Computed values

crystal & space group & system & theory & remark & result & experiment \\
\hline
PtAgCu2 & R-3m & +1.6% uniaxial strain along [0001], other dimensions held & PET-OMAD-S (machine-learned potential) & - & energy relative to the unstrained cell 2.595 meV/atom; uniaxial stress, positive in tension 3.716 GPa & - \\
Y₂ScInN₄ & P2/m & biaxial ε_∥ = -1.6%, (001) plane & PET-OMat-S (machine-learned potential) & - & energy relative to the unstrained cell 8.169 meV/atom; mean in-plane stress, positive in tension -6.155 GPa & - \\
SnSi₅ & P3m1 & - & RPBE & - & energy of formation 0.11 eV per atom & - \\
Si2GeO6 & C2 & +1.6% biaxial strain in the (010) plane & rigid-ion Morse (force field) & - & lowest optical phonon at the zone centre (negative if imaginary) 124.3 cm⁻¹ & - \\
HfZrCN & P3m1 & -1.2% uniaxial strain along [1-100] & r²SCAN & - & density of states within about 0.2 eV of the Fermi level 0.284 states/eV per atom; mean Fermi velocity 5.590 10⁵ m/s; energy relative to the unstrained cell 2.424 meV/atom; uniaxial stress, positive in tension -5.142 GPa & - \\
15R-SiC & R3m & +1.5% biaxial strain in the (0001) plane & BLYP & - & mean electron mass 0.37 electron masses & unstrained SiC (15R, R3m): electron mass = 1 m_e \\
SnPbSSe & - & sheet, in-plane ε_xx = ε_yy = -1.5% & LDA & doubtful & ionization potential 4.70 eV & - \\
Al₂Se₂Te & R3m & - & PBE+D3(BJ) & - & energy of formation -0.60 eV per atom & - \\
InAlP2 & R3m & +1% biaxial strain in the (0001) plane & GGA-PBE & - & volume 23.9 Å³ per atom & - \\
Ti8Si5Ge3 & P2/m & - & PET-MAD-S 1.6 (machine-learned potential) & - & energy of formation -0.51 eV per atom & - \\
Ca2ScPO6 & I4/m & - & CHGNet 0.3.0+D3(BJ) (machine-learned potential) & - & volume 10.6 Å³ per atom & - \\
zinc-blende HfC & F-43m & - & GGA-PBE & - & energy relative to the P63mc (form 1) structure 89.63 meV/atom & - \\
CuBiS2 & P3m1 & at 2 GPa & GGA-PBEsol & - & change in volume -3.228 % & - \\
Y₃LuO₆ & R3 & - & LDA & - & calculated band gap 4.25 eV & - \\
K₄PtNiH₄ & P4/mmm & - & GGA-PBE & - & lowest optical phonon at the zone centre (negative if imaginary) 28.89 cm⁻¹ & - \\
GaAlO3 & R32 & at 5 GPa & GGA-PBE & - & volume 9.2 Å³ per atom & - \\
AlB₇P₈ & Imm2 & - & PBE+D3(BJ) & - & longest distance from Al to its first shell of neighbours 2.069 Å & - \\
K2GeAs2 & Ibam & - & GGA-PBE & - & lowest optical phonon at the zone centre (negative if imaginary) 60.74 cm⁻¹ & - \\
KInS₂ & I-42d & - & GGA-PBEsol & - & lattice constant a 7.168 Å; lattice constant c 8.817 Å; density 3.197 g/cm³; mean distance to the nearest neighbour 2.627 Å & - \\
Sn₃GeSi₂N₈ & Pm & biaxial ε_∥ = -1.5%, (001) plane & GGA-PBE & - & volume 13.7 Å³ per atom & - \\
defect chalcopyrite zinc selenogallate & I-4 & - & HSE06@PBE & - & calculated band gap 2.41 eV & band gap = 2.2 eV (defect chalcopyrite, 298 K, approximate) \\
β-manganese(IV) oxide & - & - & LDA & not the ground state; doubtful: it includes the strain energy of another functional's geometry & energy relative to the Pnma structure -18.05 meV/atom & - \\
WC-type vanadium(III) nitride & - & - & r²SCAN & - & density of states at the Fermi level 0.090 states/eV per atom & - \\
TaSi & P6₃/mmc & external pressure of 3 GPa & GGA-PBEsol & - & calculated band gap 0.00 eV & - \\